formula  symmetry  system  functional  remark  result  experimental value
BiSbSeTe₂  -  two-dimensional crystal, +3% uniaxial strain along a shortest lattice vector  HSE06@PBE  -  conduction band minimum below the vacuum level 4.41 eV  -
monoclinic CaHfH₆  C2/m  -  PET-MAD-S 1.6 (machine-learned potential)  -  mean atomic volume 8.2 Å³ per atom  -
trigonal Al₄TeSeS₂  P3m1  -  SevenNet-l3i5+D3(BJ) (machine-learned potential)  -  mean atomic volume 24.8 Å³ per atom  -
monoclinic Pb₅S₄Se  C2/m  -  GGA-PBE  -  enthalpy of formation -0.55 eV per atom  -
Mn3GaN  P4/mmm  +3% biaxial strain in the (001) plane  GGA-PBEsol  not the ground state; doubtful: the cells may be in different spin or electronic states, so their differences needn't come from the stated change  average DOS within approximately ±0.4 eV of the Fermi level 0.905 states/eV per atom; largest local magnetic moment (spin contribution) 1.797 μB; strain energy 22.02 meV per atom; half-trace of the in-plane stress tensor (compression negative) 10.08 GPa  unstrained Mn3GaN (cubic, Pm-3m): ordered moment = 2.34 μB (for Mn, 4.2 K)
MgZnO2  P-6m2  -  GGA-PBE  -  bulk modulus 131 GPa  -
rhombohedral MgSiAs₂  R3̄m  -  GGA-PBEsol  without LO-TO splitting  highest Γ-point phonon frequency 263 1/cm  -
trigonal GeSi₇C₈  P3m1  -0.75% uniaxial strain along [0001]  PET-OMat-S (machine-learned potential)  -  mean atomic volume 10.6 Å³ per atom  -